Simulation summary

Calculations on a Ga atom (bonded to 4 O at 1.81 to 1.89 Å) (the 2nd highest in coupling of 3 such) in InGaZnO4 in a low-density amorphous state at 5.24 g/cm³ (pristine, quenched model 1) with LAK on r2SCAN geometries (remark: such values missed their lab check; a learned potential made the glass) yield a nuclear quadrupole coupling constant C_Q of ⁷¹Ga of 14.0 MHz.